Formula, Symmetry, Case, Theory, Remark, Result
gas-phase reaction Li(mmp) → Li + mmp, -, mmp: 1-methoxy-2-methyl-2-propoxo, r²SCAN-D4//PBE0-D3(BJ), not checked against measurements, BDE at 298 K 384.7 kJ/mol
hexagonal CuHf₅Sb₃, "P6₃/mcm, No. 193", r2SCAN-optimized geometry, HSE06 + Boltzmann transport with a constant relaxation time, the same calculation in r2SCAN missed its lab check on Hall coefficients for a constant mean free path; so anisotropic that a polycrystal's value can lie far from the mean, "low-field ordinary Hall constant at 295 K for a field applied along the a direction (positive if hole-like) 4.49 ×10⁻¹⁰ m³/C; 295 K low-field ordinary Hall coefficient (B along c, electrons negative, holes positive) -19.8 ×10⁻¹⁰ m³/C; direction-averaged initial slope dρ_H/dB of the ordinary Hall resistivity at 295 K (negative if electron-like) -3.60 ×10⁻¹⁰ m³/C"
aqueous-phase hydrolysis of the Si-O linkage by water in the Si(OSiH₃)₂(OH)-OSiH₃ cluster representing SiO₂, -, "associative mechanism, in pure water, 3 extra water molecules treated explicitly", r²SCAN-D4/SMD//B3LYP-D4, "this method missed its lab check; in ωB97M-V/SMD it lies below a neighboring minimum, so is no barrier from that side", Gibbs free energy of the second transition state (H transfer) relative to the separated reactants at 25 °C 65.0 kJ/mol; free energy of the third activated complex (H transfer) relative to the sum of the individual reactant free energies at 25 °C 62.1 kJ/mol
gas-phase reaction MoCl5 + Si(OH)(CH3)(OSiH3)2 → Mo(OSi(CH3)(OSiH3)2)Cl4 + HCl, -, second reactant: a molecular model of a silanol beside a methyl; surface modeled: a low-k organosilicate, transition-state theory with Eckart tunneling on ωB97M-V//ωB97X-D3(BJ), "not checked against measurements; overstated, as the saddle lies below the reactants", log10 of the per-collision reaction probability at 100 °C in the high-pressure limit -6.7; log10 of the per-collision reaction probability at 200 °C in the high-pressure limit -6.9; log10 of the per-collision reaction probability at 300 °C in the high-pressure limit -7.0; log10 of the per-collision reaction probability at 400 °C in the high-pressure limit -7.1
the gas-phase reaction Al(C2H5)2Cl → Al(C2H5)Cl + C2H5, -, -, a collision-limit estimate on CCSD(T)//PBE0-D3(BJ) with Lindemann falloff, not checked against measurements, decadic logarithm of the maximum rate coefficient in s⁻¹ at 300 °C in 100 Pa of N₂ -9.1
monoclinic indium gallium zinc oxide (InGaZnO₄), "P2/m, No. 10", "Oᵢ–Hᵢ, Ga and Zn ordered in rows, charge 0, spin 1/2, about C1 symmetry, nucleus: Zn with 5 O at 1.96 to 2.05 Å, 2.05 Å from the atom with the most spin", PBEsol on HSE06 geometries, this charge is never the stable one, ⁶⁷Zn quadrupolar coupling constant CQ -16.0 MHz; net unpaired spin inside the atomic Voronoi polyhedron 0.008 electrons
antiparallel bilayer of SnSe2 with its upper layer shifted 5/12 of the cell's long diagonal from AbC CbA stacking, -, "at +2% biaxial strain, sites lettered from the bottom, anions in capitals, AbC AcB is at 1/3", r²SCAN+rVV10, not checked against measurements, total energy minus that of the AbC AcB-stacked structure 13.24 meV per unit cell; spacing of the atomic planes bounding the van der Waals gap 3.138 Å; electrostatic potential step Δφ across the slab (vacuum above minus below) 17.1 mV
SiO₂/Si₃N₄ (model 2), -, Si atom (bonded to 1 H at 1.43 Å and 3 N at 1.69 to 1.73 Å; 5.6 Å into the amorphous Si3N4 from the interface) in a stack, PBEsol ΔSCF on HSE06 geometries, atoms' shifts narrowly missed their lab check; one small model of the interface; the frozen core made Si's shifts 12% too large in test molecules, "Si 2p XPS peak shift towards higher binding energy from the average position inside the amorphous Si₃N₄ -0.70 eV; ΔEB(Si 2p, initial state) relative to the amorphous Si₃N₄ interior mean -0.79 eV; final-state contribution to the Si 2p core-level shift relative to the mean line inside the amorphous Si₃N₄ 0.09 eV"
Ba-substituted Ruddlesden-Popper Sr₃Ti₂O₇ (1 Ba on Sr sites per 2 f.u.), -, "stress-free, space group Cmmm, the ideal Ruddlesden-Popper cell's axes a ≤ b", PBEsol on r²SCAN+rVV10 geometries, not checked against measurements, "⟨Z*aa⟩ of Sr 2.41 e; avg. Sr Born effective charge (BEC, bb component) 2.41 e; mean Z*cc(Sr) 2.80 e; ⟨Z*aa⟩ of Ba 2.80 e; avg. Ba Born effective charge (BEC, bb component) 2.80 e; mean Z*cc(Ba) 2.31 e"
scission of PF₂* into PF* and F* on the (100) face of the δ phase of Ni₂Si terminated by Ni (axes b < a < c), -, -, r²SCAN+rVV10//rev-vdW-DF2, the same calculation in rev-vdW-DF2 missed its lab check, transition-state energy relative to the adsorbed reactant 1.06 eV
bare Cu2O(111), -, "ordered monolayer of the amine C8H19N (R-NH2 → RNH2*, R = octyl), 4.84 molecules per nm², 3 per cell", r²SCAN+rVV10 on rev-vdW-DF2 geometries, not checked against measurements; a non-stoichiometric surface may be more stable; not every molecule is bonded to the surface; includes a rearrangement of the surface, monolayer formation energy per molecule from the uncoated substrate and the vapor (negative values favorable) -1.97 eV
model 2 of SiO₂ on polar 4H-SiC surfaces, -, C atom (bonded to 4 Si at 1.89 to 1.94 Å; 1.9 Å from the defect's centre; 1.3 Å into the 4H-SiC from the interface at the Si face (0001) of 4H-SiC) at a Si dangling bond (backed by three C) (charge 0; spin moment 1 μB; 0.8 Å into the 4H-SiC from the interface at the Si face (0001) of 4H-SiC) in a stack, HSE06 ΔSCF, atoms' shifts narrowly missed their lab check; one small model of the interface; the mean of any spin-split line, C 1s CLS vs. the mean BE inside defect-free 4H-SiC 0.28 eV
zinc-blende aluminium phosphide, -, "Sb_P, charge-neutral", PBEsol (partly with r²SCAN force constants) + T-matrix and Boltzmann transport, the same calculation in r2SCAN missed its lab check, "lattice thermal conductivity κL (300 K, 1e17 defects/cm³) 82.1 W/(m·K); phonon thermal conductivity at 300 K and a defect density of 1 × 10¹⁸ cm⁻³ 78.3 W/(m·K); κL at 300 K with 1 × 10¹⁹ defects/cm³ 64.0 W/(m·K); lattice contribution to the thermal conductivity at 300 K with 1 × 10²⁰ defects per cm³ 38.2 W/(m·K); lattice thermal conductivity (LTC) with 1 × 10^21 defects/cm^3 at T = 300 K 14.0 W/(m·K)"
single gas-phase pair of neutral H and W atoms, -, "energies in the center-of-mass system, collision at zero impact parameter, lowest state found", scalar-relativistic ωB97M-V, not checked against measurements, classical turning point at 300 eV 0.3686 Å; classical turning point at 1000 eV 0.2223 Å; classical turning point at 3000 eV 0.1287 Å
S on W's site in free-standing monolayer WS2 (2H) under 2% biaxial compression, -, -, r²SCAN+rVV10, an unsure charge correction; such values missed their lab check, trap level Et − Ev (2-/-) 2.55 eV; trap depth Ec − Et (2-/-) -0.44 eV; ε(-1/-2) − E_vac -3.32 eV
H₂S adsorbed on bare α-quartz SiO₂(0001) with siloxane-bridge termination, -, "adsorbed as the whole molecule, 0.70 per square nanometre", RPA@PBEsol//r²SCAN+rVV10, not checked against measurements, adsorption energy E_ads (negative = exothermic) -0.13 eV
the gas-phase dissociative ionization e⁻ + SiMe(CF3) → SiMe⁺ + CF3 + 2 e⁻, -, -, CCSD(T)//ωB97X-D3(BJ), not checked against measurements, 0 K thermochemical threshold energy 10.17 eV
wurtzite gallium(III) nitride, "P6₃mc, No. 186", "Hᵢ–Fe_Ga, charge 0, spin 2, about Cs symmetry, nucleus: Ga with 4 N at 1.92 to 1.96 Å, 3.4 Å from the atom with the most spin", r²SCAN on HSE06 geometries, the isotropic part lacks core polarization; in a test radical the isotropic part was over 25% off the all-electron value, isotropic hf interaction constant a of ⁶⁹Ga 13.4 MHz; anisotropic part (A∥ − a_iso)/2 of the ⁶⁹Ga hyperfine interaction 1.26 MHz
"indium gallium oxide (amorphous, 1 In per 5 Ga)", -, "O atom (bonded to 3 Ga; 2.42 Å from the defect) at interstitial H (charge -1; as H on metal; nearest metals Ga at 1.7 Å, Ga at 1.8 Å, Ga at 2.3 Å, Ga at 2.8 Å and In at 3.3 Å)", DFT-r2SCAN, such values missed their lab check; a learned potential made the glass; usually not the lowest form at this charge, nuclear quadrupole coupling constant C_Q of ¹⁷O 5.28 MHz; asymmetry parameter η of the electric field gradient tensor 0.61
"atomic H adsorbed on fluorinated rutile TiO2(110), with 5.2 terminal F and 5.2 bridging F per nm²", -, 0.87 adsorbates per nm², r²SCAN+rVV10, "a self-trapped state could be lower; the gap nearly closes, so it's sensitive to the cell and method; the surface is metastable, as it has a lower form", d_min(H_ads-F_surf) 1.01 Å
the reaction (Cp)* → CHCHCHCHCH* on Ni/Si-terminated NiSi(111), -, -, rev-vdW-DF2, -, "stretched C–C distance of the dissociating bond in the transition state 2.28 Å; imaginary frequency of the transition state (magnitude, rigid slab) 275 cm^-1; q_ads(TS), net Bader charge -2.18 e; ZPE difference between transition state and initial state -0.09 eV"
anatase TiO2 with 1 Al for Ti and 1 Cl for O in 8 formula units, -, "lowest arrangement found, stress-free, space group P1, the ideal anatase cell's axes a ≤ b", DFT-PBEsol, not checked against measurements, lattice constant a 3.742 Å; unit cell parameter b 3.905 Å; c-axis length 9.484 Å; unit-cell volume per formula unit (V/Z) 34.65 Å³; maximum deviation from 90° of the angles between lattice vectors 0.3 °
zinc-blende SiGe, F-43m, "vacancy of Si next to interstitial F, an ordered alloy, net spin 2 μB at charge -1 and 1 μB at charge -2", DD-r²SCAN, "the same atoms are lower as another defect; the spin is unsure; from an extrapolated curve; such barriers missed their lab check, and real ones can be far lower", "classical hole trapping barrier from configuration-coordinate potential energy curves, defect charge -2 before capture 1.53 eV"
Sr-doped tetragonal (P42/nmc) HfO₂ with Sr on 6.25% of cation sites and compensating vacancies on 3.12% of O sites, -, "0 GPa, Hf₃₀Sr₂O₆₂ quasirandom supercell, single configuration", DFT-HSE06, "not checked against measurements; the tetragonal cell is distorted, and is tetragonal only on average", tr(ε∞)/3 4.33